Calculated properties

Crystal & Space group & System & Method & Remark & Semilocal electron affinity [eV] & Semilocal ionisation energy [eV] & experiment \\
\hline
m-LaNbO4 (010) surface & - & - & r²SCAN & - & 2.86 & 7.15 & - \\
Sr6YGa(BO3)6 (3-2-12) surface & #148 & - & r²SCAN & about 0.3 eV more on a face of like energy & 0.88 & 6.29 & - \\
ScInN2 (100) surface & #51 & - & r²SCAN & - & 3.17 & 4.51 & - \\
MgNi4O8 & R-3m & (0001) surface & r²SCAN+U & - & 3.72 & 4.50 & - \\
ZnCN2 (110) surface & #122 & - & r²SCAN+rVV10 & - & 3.10 & 6.90 & - \\
Cd2SnO4 (010) surface & #55 & - & r²SCAN & - & 5.15 & 6.27 & - \\
zinc blende CdSe (110) surface & - & - & r²SCAN+rVV10 & - & 4.86 & 5.94 & CdSe (phase not stated): ionisation energy 6.62 eV (single crystal, (110) face, 1x1 surface); CdSe (wurtzite, P63mc): electron affinity 4.95 eV (300 K) \\
BiOS (101) surface & #139 & - & r²SCAN+rVV10 & about 1.1 eV more on a face of like energy & 3.64 & 4.24 & - \\
Cu2ZnSiTeS3 (110) surface & #8 & - & r²SCAN+rVV10 & from the mean of two faces 1.1 eV apart; a learned potential puts a cut that couldn't be used 0.06 J/m² lower & 3.74 & 4.93 & - \\
FeB2 & Pnma & (100) surface & r²SCAN+rVV10 & about 0.8 eV less on a face of like energy & 4.95 & 5.49 & - \\
Hf3ZrO8 (11-2) surface & #2 & - & r²SCAN & - & 2.71 & 7.19 & - \\
Al5As3S3 (010) surface & #25 & - & r²SCAN+rVV10 & from the mean of two faces 1.1 eV apart; a learned potential puts a cut that couldn't be used 0.11 J/m² lower & 4.12 & 5.90 & - \\
two-layer pseudowollastonite (CaSiO3) & - & (10-1) slab & r²SCAN & - & 2.27 & 7.72 & - \\
Zn4TeSe2S & I-42m & (110) surface & r²SCAN+rVV10 & - & 3.85 & 5.80 & - \\
SrBi2Te4 (0001) surface & #166 & - & r²SCAN+rVV10 & - & 4.35 & 5.11 & - \\
TmAuMo2O8 & Pmmn & (001) surface & r²SCAN & 4f levels left out & 4.35 & 7.19 & - \\
double perovskite Ba2ScNbO6 & Fm-3m & (100) surface & r²SCAN+rVV10 & from the mean of two faces 2.3 eV apart & 1.85 & 5.08 & - \\
Cd4BeTe5 (132) surface & #82 & - & r²SCAN+rVV10 & - & 3.93 & 5.52 & - \\
Sr6CdSn(BO3)6 (11-20) surface & #148 & - & r²SCAN & about 2.3 eV more on a face of like energy & 0.02 & 4.46 & - \\
LuWO4 & P2/c & (11-1) surface & r²SCAN+rVV10 & - & 3.79 & 4.25 & - \\
Hf3GeO8 & I-42m & (001) surface & r²SCAN & - & 2.87 & 8.07 & - \\
KAgBi2O4 (20-1) surface & #12 & - & r²SCAN+rVV10 & - & 1.15 & 3.33 & - \\
Cs2Cd2S3 (001) surface & #12 & - & r²SCAN+rVV10 & - & 1.26 & 3.18 & - \\
Bi3NbO7 & C2221 & (001) surface & r²SCAN+rVV10 & from the mean of two faces 1.1 eV apart; about 1.3 eV less on a face of like energy & 3.01 & 5.31 & - \\